* Sn$_{2}$Cu$_{3}$Ni$_{3}$ (#160), at 10 gigapascals: GGA-PBEsol change in cell volume -5.274 %